Calculated properties

r2SCAN with a full core hole predicts that an O atom (neighbours Ga at 1.82 Å (which has 5 O), In at 2.03 Å (6 O), Zn at 2.25 Å (5 O)) in InGaZnO4 in the amorphous state (defect-free, melt-quenched sample 5, broadened by 1 eV, energy scale aligned to the experimental peak of ZnO) (remark: such values missed their lab check; a learned potential made the glass) has a X-ray absorption onset E_onset at the O K edge (0.25 Mb criterion) of 531.45 eV, an O K-edge XAS centroid (528–548 eV) of 538.54 eV, an O K-edge XANES peak energy (peak 1 of 2) of 534.1 eV and an O K-edge NEXAFS peak energy (2nd peak out of 2) of 539.0 eV.